Calculated properties

## hexagonal Cu3Sn (space group P63/mmc), In replacing Cu, 1 in 18
r2SCAN results
substitutional energy: 1.0 eV